First-principles data

formula; system; method; remark; initial-state Ga 1s binding-energy shift (relative to its element's mean in the defect-free film) [eV]; initial-state Ga 1s binding-energy shift (relative to the same atom without the defect) [eV]
amorphous oxide with a metal composition of In:Ga:Zn = 1:4:1; "Ga atom (neighbours O at 1.84, 1.92, 1.95 and 2.11 Å; H at 1.66 Å; nearest metal Ga at 2.86 Å; 1.66 Å from the defect) at interstitial H (charge -1; as H on metal; nearest metals Ga at 1.7 Å, Zn at 1.9 Å, Ga at 2.5 Å, Ga at 2.6 Å and Ga at 3.2 Å)"; r2SCAN; "not checked against measurements; a learned potential made the glass; usually not the lowest form at this charge; without the cell's charged background, about 0.2 eV higher per unit of positive charge; with the core hole its sign may differ"; -0.32; -0.09
amorphous Ga2O3; "Ga atom (bonded to 4 O; to 5 O without the defect; 3.44 Å from the defect) at interstitial H (charge +1; as a hydroxyl; nearest metals Ga at 2.4 Å, Ga at 2.4 Å, Ga at 2.8 Å, Ga at 3.0 Å and Ga at 3.3 Å)"; r2SCAN; "not checked against measurements; a learned potential made the glass; without the cell's charged background, about 0.2 eV higher per unit of positive charge; with the core hole its sign may differ"; 0.66; 0.28
amorphous Ga-Zn oxide (Ga:Zn = 2:1); "Ga atom (bonded to 4 O; 3.71 Å from the defect) at interstitial H (charge -1; as H on metal; nearest metals Ga at 1.6 Å, Zn at 1.8 Å, Ga at 2.9 Å, Ga at 3.2 Å and Zn at 3.2 Å)"; r2SCAN; "not checked against measurements; a learned potential made the glass; usually not the lowest form at this charge; without the cell's charged background, about 0.2 eV higher per unit of positive charge; with the core hole its sign may differ"; -0.44; -0.11
amorphous In-Ga mixed oxide with a molar In-to-Ga ratio of 1:5; "Ga atom (neighbours O at 1.88, 1.90, 1.94, 1.95 and 1.96 Å; nearest metal Ga at 2.91 Å; 2.62 Å from the defect) at interstitial H (charge +1; as a hydroxyl; nearest metals Ga at 2.3 Å, Ga at 2.5 Å, Ga at 2.6 Å, Ga at 2.7 Å and Ga at 2.9 Å)"; r2SCAN; "not checked against measurements; a learned potential made the glass; without the cell's charged background, about 0.2 eV higher per unit of positive charge; with the core hole its sign may differ"; 0.18; 0.38